With optB88-vdW, we obtain for Au substituting for Pd in PdCuAl2 (Fm-3m) (1 in 8) a density of states within about 0.4 eV of the Fermi level of 0.207 states/eV per atom.